First-principles data

Calculations on Sr on La's site next to Sr on La's site in rhombohedral LaAlO3 (space group R-3c) with r2SCAN meta-GGA yield a binding energy Eb for Sr_La[-] + Sr_La[-] ⇌ (Sr_La–Sr_La)[2-] (positive if bound) of -0.12 eV.